Calculated properties

compound, symmetry, method, result
MgCoO2, P2_1/m, HSE06, maximum magnitude of the atomic-sphere moment μ(Co) 2.62 Bohr magnetons; maximum magnitude of the atomic-sphere moment μ(O) 0.12 Bohr magnetons
Cs2VI6, R-3m, HSE06, maximum magnitude of the atomic-sphere moment μ(V) 1.97 Bohr magnetons
Rb2KUCl8, P2/m, HSE06, maximum magnitude of the atomic-sphere moment μ(U) 1.06 Bohr magnetons
Fr3MnBr5, I4/mcm, HSE06, maximum magnitude of the atomic-sphere moment μ(Mn) 4.41 Bohr magnetons